Simulation summary

crystal	case	functional	remark	quadrupole coupling C_Q of ¹⁷O [MHz]	field-gradient asymmetry η
amorphous InGaZnO4 (a-InGaZnO4)	O atom (bonded to 1 Ga and 2 Zn; 3.58 Å from the defect) at interstitial H (charge +1; as a hydroxyl; nearest metals In at 2.5 Å, Ga at 2.6 Å, Ga at 2.7 Å, Zn at 2.7 Å and In at 3.0 Å)	r2SCAN	such values missed their lab check; a learned potential made the glass	4.90	0.31